Simulation summary

Calculations on α-osmium tetraphosphide with DFT-r2SCAN yield a second-order elastic constant C44 of 152 GPa, a second-order elastic constant C55 of 148 GPa, a second-order elastic constant C66 of 155 GPa, a second-order elastic constant C15 of 6.2 GPa, a second-order elastic constant C25 of 20.1 GPa and a second-order elastic constant C35 of -27.2 GPa.
With DFT-r2SCAN, we obtain for AtO8RbS2 (space group C2/m, monoclinic) a rubidium 4p occupation number per atom of 6.0, a Rb 4p-band center vs. VBM (occupied states) of -8.09 eV, a sulfur 3p occupation number per atom of 1.2, a S 3p-band center vs. VBM (occupied states) of -6.24 eV, an astatine 6p occupation number per atom of 3.2 and an At 6p-band center vs. VBM (occupied states) of -2.73 eV.
With DFT-r2SCAN, we obtain for BiC2SZr4 (space group P-6m2, hexagonal) a mean Bader charge on zirconium atoms of 1.70 e, a mean Bader charge on carbon atoms of -2.23 e, a mean Bader charge on bismuth atoms of -0.95 e and a mean Bader charge on sulfur atoms of -1.42 e.
Calculations on K6NiO8Si2 (space group P-1, triclinic) with r2SCAN+U yield a mean atomic volume of 16.8 Å³/atom.
With DFT-r2SCAN, we obtain for Mn (space group R3c) a second-order elastic constant C11 of 141 GPa, a second-order elastic constant C12 of 39.3 GPa, a second-order elastic constant C13 of 23.8 GPa, a second-order elastic constant C33 of 143 GPa, a second-order elastic constant C44 of 56.6 GPa and a second-order elastic constant C14 of 22.7 GPa.
With r2SCAN+U, we obtain for CoGaInO4 (space group Imma, orthorhombic) a mean Co Bader volume of 9.0 Å³, a mean In Bader volume of 10.8 Å³, a mean Ga Bader volume of 9.2 Å³ and a mean O Bader volume of 12.7 Å³.
With DFT-r2SCAN, we obtain for Ag2Cu3F10 (space group C2/m, monoclinic) a ΔEf of -1.59 eV per atom.
With DFT-r2SCAN, we obtain for Ge3La2Pt4Ta (space group P-4m2, tetragonal) a minimum Pt–Ge interatomic distance of 2.50 Å, a minimum Ta–Pt interatomic distance of 2.58 Å and a minimum La–Ge interatomic distance of 3.31 Å.